Simulation summary

- ordered Hf₀.₂Ti₀.₈N (Immm, orthorhombic), at 12 GPa: RPBE calculated energy band gap 0.0 eV
- ordered W₀.₅Mo₀.₅O₃ (Pmma, orthorhombic): GGA-PBE calculated energy band gap 0.2 eV
- Ag₂O₂Pb (C2/c, monoclinic): WC (remark: doubtful: it relaxed to a cell whose proportions differ from the given one's by over 8%) calculated energy band gap 1.0 eV
- AgNaCl2 (R-3m), on the lattice of AgCuCl2: GGA-PBEsol calculated energy band gap 2.6 eV